Q: What does PBEsol ΔSCF on r2SCAN+rVV10 geometries give for a C atom (bonded to 3 H and C) of intact adsorbed EtCOOH on pristine Rh(111) (surface concentration Γ = 1.01 nm⁻²) (remark: its lab check passed, but had no case like this; the hole is probably overscreened in this small cell; a charge-transfer final state, so the main line may lie higher)?
A: The BE(C 1s) relative to the Fermi edge with single-line experimental calibration is 285.39 eV.

Task: estimate the PBEsol ΔSCF on r2SCAN+rVV10 geometries result for a C atom (in CO; bonded to O, and to 2 Si of the surface) of reacted CO (inserted into a surface Si-Si bond) on Si(100)-(2×1), with one OH and one H on each dimer, and every OH on the same side of the row (coverage 0.85 per nm²) (remark: other products may be lower; less sure, as electrons probably drifted into a level that the hole pulls down).
Answer: BE(C 1s) relative to E_vac of the surface prior to adsorption (single-line experimental calibration) 289.83 eV